DFT results

| compound | case | method | remark | shortest distance from the molecule's N to the surface's Al [Å] | shortest distance from the molecule's Mo to the surface's O [Å] | shortest distance from the molecule's N to the surface's H [Å] | maximum Mo-N bond elongation upon adsorption [%] | net Bader charge of the adsorbed molecule [e] |
|---|---|---|---|---|---|---|---|---|
| amorphous Al$_{2}$O$_{3}$ surface with an OH density of 7.2 nm⁻² | bis(tert-butylimido)bis(dimethylamido)molybdenum adsorbed, lateral cell area: 2.22 nm² | r2SCAN+rVV10 | includes a surface proton's move; one patch of a glass that a learned potential made; the slab has a lower form | 1.97 | 2.08 | 1.49 | 13 | 0.00 |